Computed values

compound & symmetry & functional & calculated direct band gap [eV] \\
\hline
gamma-germanium(II) telluride & - & HSE06 & 0.60 \\
boron fluoride oxide (BOF) & Pbca & HSE06 & 11.20 \\